Calculated properties

Q: What does r2SCAN give for La2InGa2 [Cmmm]?
A: The mean La Bader volume is 25.3 Å³, the mean In Bader volume is 34.8 Å³ and the mean Ga Bader volume is 23.6 Å³.